The reaction Se-Se + HBr → Se-Br + H-Se of one molecule with one Se-Se bond in amorphous GeSe2 (at one 2.35 Å bond picked as typical, with the attacked Se bonded to 1 Se and 1 Ge, and the leaving Se to 1 Se and 1 Ge at an angle of 91° to the bond) was studied in transition-state theory on r2SCAN+rVV10 (remark: not checked against measurements; a learned potential made the glass; may be several orders of magnitude too high; no tunnelling or back reaction), where its log₁₀ of the elementary-step rate constant in s⁻¹ once the molecule has reached the bond, at 25 °C equals -9.6.
Within DFT (r2SCAN), Mg-substituted SiGe (F-43m, Si-site dopant fraction 6.25%, dopant concentration 1.5×10²¹ cm⁻³) (ordered alloy, periodic array of neutral dopants, at the undoped r2SCAN lattice, no spin-orbit coupling) (remark: not checked against measurements) is found to have a depth of E_F below the valence-band edge for rigid undoped-host bands with the same hole count of 0.673 eV and an electronic density of states at E_F from the undoped band structure, held rigid with the same number of valence band holes of 7.8e+21 per eV per cm³.
The N-N pair (N_O–N_O) in monoclinic HfO2 (on the O site with 3 Hf neighbours at a mean 2.08 Å and the O site with 3 Hf neighbours at a mean 2.08 Å, net spin 1 μB at charge +1 and 0 μB at charge 0) was studied in HISS (remark: it has rearranged away from the named sites; one charge is never the lowest (negative U); the host also self-traps holes; such barriers missed their lab check, and real ones can be far lower), where its Marcus-theory energy barrier to hole capture, initial charge 0 equals 0.83 eV.
Within PBEsol on HSE06 geometries, a Cd-for-Ge substitution in rutile GeO2 (space group P4_2/mnm, No. 136) (charge 0, spin 1, about D2h symmetry, nucleus: Ge with 6 O at 1.84 to 1.91 Å, 3.48 Å from the atom with the most spin, mean of 4 alike) (remark: not a gapped ground state in this method) is found to have a nuclear quadrupole coupling constant C_Q of ⁷³Ge of 25.1 MHz and a ∫(ρ↑ − ρ↓) dV over the atom's Voronoi cell of 0.001 electrons.